Computed values

Mn at the fcc Cu Σ19(331)[1-10] symmetric tilt grain boundary, Cu substitutional site, 3.3 Å off the boundary plane, 1 solute/1.11 nm² by r2SCAN (remark: this method missed its lab check) => segregation energy from a substitutional site in bulk Cu (negative if bound) -0.02 eV